Computed values

Within r²SCAN, CdMo6Se8 (space group R-3) is found to have an E_f of -0.59 eV per atom.
Within r²SCAN+rVV10, La₅BaP₆ (space group #12) is found to have an E_f of -1.64 eV per atom.